r²SCAN+rVV10 run on unsupported 6-cation-layer (100) slab cleaved from ferroelectric o-Hf0.5Zr0.5O2 (Pca21), polar c axis, alternating Hf and Zr planes, 1×2 supercell, clean surfaces (remark: not checked against measurements) finished: mean bond distance from O to its 2 nearest-neighbor cations at the surface the polarization points toward = 2.02 angstrom, ⟨q_Bader⟩ of O_2c at the positive polar surface = -1.27 e, mean bond distance from O to its 3 nearest-neighbor cations at the surface the polarization points toward = 2.08 angstrom, ⟨q_Bader⟩ of O_3c at the positive polar surface = -1.31 e, mean bond distance from O to its 4 nearest-neighbor cations at the surface the polarization points toward = 2.23 angstrom, ⟨q_Bader⟩ of O_4c at the positive polar surface = -1.34 e
r²SCAN+rVV10 run on a free-standing (-101) film of 8 cation layers cut from monoclinic (P21/c) HfO2, 2×1 cell, bare (remark: not checked against measurements) finished: mean d(M–O_2c) at the surface = 2.01 angstrom, average Bader charge of 2-fold coordinated surface O = -1.27 e, mean d(M–O_3c) at the surface = 2.11 angstrom, average Bader charge of 3-fold coordinated surface O = -1.30 e
r²SCAN+rVV10 run on m-ZrO2 (100) slab in vacuum (P21/c, 6 cation layers), 1 added O (peroxo) per side per 28 Å² cell (remark: not checked against measurements) finished: mean d(M–O_2c) at the surface = 1.96 angstrom, average Bader charge of 2-fold coordinated surface O = -1.19 e, mean d(M–O_4c) at the surface = 2.24 angstrom, average Bader charge of 4-fold coordinated surface O = -1.37 e, mean bond length of peroxide O bound to 2 cations (at the surface) = 2.19 Å, mean Bader charge of peroxide O bound to 2 cations (at the surface) = -0.65 e